{"formula": "orthorhombic PtCu₅Al₆", "sg": "Cmmm, no. 65", "xc": "PBEsol", "theoretical band gap [eV]": 0.00}
{"formula": "orthorhombic lanthanum indate", "sg": "Pnma, no. 62", "case": "+1.2% biaxial strain in the (001) plane", "xc": "PBEsol", "hole mass (harmonic mean over directions) [m_e]": 1.112, "energy relative to the unstrained cell [meV/atom]": 2.456, "mean in-plane stress, positive in tension [GPa]": 2.504}